DFT results

Task: estimate the SevenNet-l3i5 (machine-learned potential) result for LiAlZr2O6 [Pmm2].
Answer: mean atomic volume 13.3 Å³/atom

Task: estimate the rVV10 result for face-centered cubic Ar (P = 2 GPa).
Answer: mean atomic volume 28.0 Å³/atom

Task: estimate the rVV10 result for C6F8O4 [P-1] (at 4.5 GPa).
Answer: ΔV/V0 -16.58 %

Task: estimate the DFT (r2SCAN) result for PdNbSe [P213, cubic].
Answer: mean atomic volume 19.3 Å³/atom

Task: estimate the DFT (PBEsol) result for HfFe2Al [Fm-3m, cubic] (+2% [110] uniaxial strain, lateral dimensions fixed).
Answer: nearest-neighbor distance averaged over all atoms 2.576 Å, minimum distance from Hf to its nearest neighbors 2.581 Å and largest Hf–ligand distance in the first coordination shell 2.608 Å

Q: What does hybrid DFT (HSE06) give for Ag2FeCuP2O8 [P-4, tetragonal] (ε_[001] = +1.5%, uniaxial) (remark: doubtful: it relaxed to a cell whose proportions differ from the given one's by over 8%)?
A: The mean atomic volume is 14.2 Å³/atom.

Q: What does DFT-LDA give for CFN [Imm2, orthorhombic] (P = 2 GPa)?
A: The mean atomic volume is 12.5 Å³/atom.

Task: estimate the DFT (r2SCAN) result for BaGa2In2O7 [R32, rhombohedral].
Answer: formation enthalpy -1.87 eV per atom

Task: estimate the GLLB-SC result for GeSb4S7 [P-3m1, trigonal] ((0001) plane strained biaxially by +1.5%, remaining dimensions unchanged).
Answer: conduction-band effective mass 0.26 m_e

Q: What does DFT (PBEsol) give for K3AsP2 [C2/c, monoclinic]?
A: The lowest Γ-point phonon frequency excluding acoustic modes (imaginary reported as negative) is 36.70 cm⁻¹.

Q: What does hybrid DFT (HSE06) give for CoFe7 [Fm-3m] (remark: doubtful: the cell is unstable against strain in DFT)?
A: The elastic stiffness c11 is -105.0 GPa, the elastic stiffness c12 is 294.2 GPa and the elastic stiffness c44 is -296.2 GPa.

Q: What does MACE-MPA-0 (machine-learned potential) give for InSbS2 [P4/mmm, tetragonal]?
A: The formation enthalpy is -0.18 eV per atom.